formula	symmetry	system	functional	remark	result
Sn2GeSiO8	Pm	+1.5% biaxial strain in the (001) plane, other dimensions held	PBE+D3(BJ)	-	calculated energy band gap 0.75 eV
Fe7Co3Pd3Ni	P4mm	(001) biaxial strain, ε = +2.4%	DFT (PBE)	-	cell volume per atom 12.6 Å³ per atom
Sc3TlB	Pm-3m	external pressure of 6 GPa	DFT (PBEsol)	-	calculated energy band gap 0.00 eV
PtPd	I41/amd	+3.6% shear strain between [001] and [110]	revPBE	-	N(E) within ~0.2 eV of EF 2.003 states/eV per atom; Fermi velocity averaged over the Fermi surface 2.553 10⁵ m/s; energy difference ΔE with respect to the unstrained lattice 4.535 meV per atom; shear stress τ 2.690 GPa
GaYN2	P-6m2	-	DFT (PBEsol)	without LO-TO splitting	top zone-centre optical mode 618 cm⁻¹
CaZnW2O8	P2	-	HSE06@PBE	-	calculated direct band gap 5.138 eV
Si2GeO6	C2	+1.6% biaxial strain in the (001) plane	rigid-ion Morse (force field)	-	cell volume per atom 14.2 Å³ per atom
MgCdZn4O6	P2/m	(001) biaxial strain, ε = +0.8%	HSE06@PBE	-	calculated direct band gap 2.660 eV
ZnScAlO4	Imma	-	MACE-MPA-0+D3(BJ) (machine-learned potential)	-	min. optical phonon freq. at Γ (imag. as negative) 124.9 cm⁻¹
ordered Mg0.75Zn0.25O	R-3m	-	PET-MAD-S 1.6 (machine-learned potential)	-	energy relative to the P3m1 phase -75.14 meV per atom
LuZnTlC2	P-4m2	-	DFT (PBE)	-	ρ_calc 8.468 g/cm³; mean distance to the closest neighbouring atom 2.365 angstrom; lattice constant a 4.056 angstrom; unit cell dimension c 5.588 angstrom; mean Lu-site bond distance (CN = 4) 2.289 angstrom
TiMo2ReS8	Imm2	-	rSCAN	-	N(E) within ~0.4 eV of EF 0.167 states/eV per atom
RuCu2	Fm-3m	-	DFT (PBE)	-	heat of formation 0.89 eV/atom
CaIrO3 (calcium iridate)	Cmcm	-	DFT (PBE)	-	spin polarization around the Fermi energy -23.86 %; highest spin moment of any atom 0.346 Bohr magnetons
WMoS2Se2	Cm	ε_biax = +1.5% in the (100) plane, all other strains zero	r²SCAN+rVV10	-	reciprocal of the direction-averaged inverse hole effective mass 0.730 mₑ
InAlPAs	P3m1	-0.8% biaxial strain in the (0001) plane	PBE+D2	-	calculated direct band gap 0.607 eV
α-stannous pyrophosphate	-	-	DFT (PBEsol)	-	shortest Sn–neighbor distance in the first coordination shell 2.121 angstrom; d_max from Sn to its first coordination shell 2.250 angstrom
TiAlC2	P4/mmm	-	PET-OMat-S (machine-learned potential)	-	cell volume per atom 10.0 Å³ per atom
HfPtSe4	P2/m	-	PBE+D3(BJ)	-	lattice constant a 5.881 angstrom; unit cell dimension b 3.740 angstrom; unit cell dimension c 6.112 angstrom; ρ_calc 8.522 g/cm³; mean distance to the closest neighbouring atom 2.575 angstrom; conventional unit cell angle β 92.17 degrees
HgMnSSe	R3m	-	HSEsol	-	highest spin moment of any atom 3.207 Bohr magnetons
PdNi2Sn	Fm-3m	-	SevenNet-l3i5 (machine-learned potential)	-	C11 126.5 GPa; C12 145.9 GPa; C44 55.71 GPa
BaSr2Sb2	Cmc21	-	DFT (PBEsol)	doubtful: the gap is so narrow that the bands may be inverted	electron effective mass 0.28 mₑ
ordered Si0.5Ge0.5	C2/c	-	DFT (PBE)	doubtful	electron effective mass 0.27 mₑ
Ta2CN	P3m1	-3% biaxial strain in the (0001) plane	rev-vdW-DF2	-	calculated energy band gap 0.00 eV